With r2SCAN, we obtain for GaMnSi (I4/mmm) (+2% equibiaxial strain in (001), other strain components zero) a mean nearest-neighbour (NN) spacing of 2.435 Å, a minimum first-shell distance around Si of 2.372 Å and a distance from silicon to the furthest atom in its first coordination sphere of 3.000 Å. With r2SCAN, we obtain for Ni2RhLu3 (P4/mmm) (with the lattice vectors of Sc3RhNi2) a mean nearest-neighbour (NN) spacing of 2.735 Å and a mean radius of the first coordination shell around the lutetium site of 2.890 Å. Calculations on Sc2B2O4SeS (Cm) (with the lattice vectors of Y2B2O4SeS) with r2SCAN yield a mean nearest-neighbour (NN) spacing of 1.765 Å and a mean radius of the first coordination shell around the scandium site of 2.612 Å. With r2SCAN, we obtain for PdCaF6 (Fm-3m) (+3% equibiaxial strain in (111), other strain components zero) a mean nearest-neighbour (NN) spacing of 1.970 Å, a minimum first-shell distance around F of 1.922 Å and a distance from fluorine to the furthest atom in its first coordination sphere of 1.922 Å. Calculations on AgCu3Cs4 (Pmm2) (+2% equibiaxial strain in (001), other strain components zero) with r2SCAN yield a mean nearest-neighbour (NN) spacing of 3.007 Å, a minimum first-shell distance around Cs of 3.439 Å and a distance from cesium to the furthest atom in its first coordination sphere of 4.028 Å. Calculations on InGa3Al4As8 (R3m) (on the lattice of InGa3Al4P8) with r2SCAN yield a mean nearest-neighbour (NN) spacing of 2.377 Å and an average As-site bond length (4 nearest neighbors) of 2.393 Å. Calculations on AlGaZn2Sc (Imm2) (with the lattice vectors of LaZn2GaAl) with PBEsol yield a mean nearest-neighbour (NN) spacing of 2.600 Å and an average Sc-site bond length (16 nearest neighbors) of 3.316 Å. With r2SCAN, we obtain for Mg2SiGeBi4 (I-4) (with the lattice vectors of Mg2SiGeSb4) a mean nearest-neighbour (NN) spacing of 2.669 Å and an average Bi-site bond length (4 nearest neighbors) of 2.720 Å. With r2SCAN, we obtain for titanium digermanide (I4/mmm) (with the lattice vectors of MoGe2) a mean nearest-neighbour (NN) spacing of 2.687 Å and an average Ti-site bond length (10 nearest neighbors) of 2.713 Å. Calculations on GaMn2AgTe4 (I-42m) (with the lattice vectors of AgZn2GaTe4) with r2SCAN yield a mean nearest-neighbour (NN) spacing of 2.640 Å and an average Mn-site bond length (4 nearest neighbors) of 2.687 Å. Calculations on Na3Ag3Sb2 (R-3m) (+2% uniaxial strain along [0001], other dimensions held) with HSE06 yield a mean nearest-neighbour (NN) spacing of 2.996 Å, a minimum first-shell distance around Sb of 2.745 Å and a distance from antimony to the furthest atom in its first coordination sphere of 2.745 Å. With HSE06, we obtain for rock-salt gallium mononitride (+4.5% equibiaxial strain in (110), other strain components zero) a mean nearest-neighbour (NN) spacing of 2.152 Å, a minimum first-shell distance around N of 2.152 Å and a distance from nitrogen to the furthest atom in its first coordination sphere of 2.199 Å. Calculations on TaZrSe2Te2 (P3m1) (with the lattice vectors of ZrPtSe2Te2) with r2SCAN+rVV10 yield a mean nearest-neighbour (NN) spacing of 2.724 Å and an average Ta-site bond length (6 nearest neighbors) of 2.733 Å. Calculations on Pt3HfS8 (P-3m1) (with the lattice vectors of TiPt3S8) with r2SCAN+D3(BJ) yield a mean nearest-neighbour (NN) spacing of 2.412 Å and an average Hf-site bond length (6 nearest neighbors) of 2.515 Å. With HSE06, we obtain for chalcopyrite AISe (+1.5% equibiaxial strain in (110), other strain components zero) a mean nearest-neighbour (NN) spacing of 2.642 Å, a minimum first-shell distance around Ag of 2.704 Å and a distance from silver to the furthest atom in its first coordination sphere of 2.713 Å. Calculations on CaAgGa2Si (Imm2) (on the lattice of CaCuGa2Si) with r2SCAN (remark: doubtful: two programs disagree under PBEsol) yield a mean nearest-neighbour (NN) spacing of 2.553 Å. Calculations on Ba3OSe2 (P-3m1) (with the lattice vectors of Ba3OS2) with HSE06 yield a mean nearest-neighbour (NN) spacing of 3.006 Å and an average Se-site bond length (6 nearest neighbors) of 3.172 Å. Calculations on Pt2Si (I4/mmm) (+3.6% shear strain between [110] and [001]) with r2SCAN yield a mean nearest-neighbour (NN) spacing of 2.446 Å, a minimum first-shell distance around Pt of 2.446 Å and a distance from platinum to the furthest atom in its first coordination sphere of 2.983 Å. With r2SCAN, we obtain for W3Te (Pm-3n) (with the lattice vectors of Nb3Te) a mean nearest-neighbour (NN) spacing of 2.712 Å and an average W-site bond length (14 nearest neighbors) of 3.061 Å. Calculations on SnRh2Y (I4/mmm) (sheared by +4.5% between the [110] and [001] axes) with r2SCAN yield a mean nearest-neighbour (NN) spacing of 2.819 Å, a minimum first-shell distance around Sn of 2.815 Å and a distance from tin to the furthest atom in its first coordination sphere of 3.564 Å. With r2SCAN, we obtain for AlSc3Ru2 (P4/mmm) (on the lattice of MgSc3Ru2) a mean nearest-neighbour (NN) spacing of 2.834 Å and an average Al-site bond length (12 nearest neighbors) of 3.191 Å. Calculations on AlInHg2F4 (P1) with PBEsol yield a mean nearest-neighbour (NN) spacing of 2.110 Å, a length of lattice vector c of 6.877 Å and a mean radius of the first coordination shell around the fluorine site of 1.695 Å. With HSE06, we obtain for Ba2YTaO6 (C2/m) (on the lattice of Ba2LaTaO6) a mean nearest-neighbour (NN) spacing of 2.237 Å and an average Y-site bond length (6 nearest neighbors) of 2.302 Å. With r2SCAN, we obtain for CaBr3 (P-1) (with the lattice vectors of SrBr3) a mean nearest-neighbour (NN) spacing of 2.814 Å and an average Ca-site bond length (7 nearest neighbors) of 3.099 Å.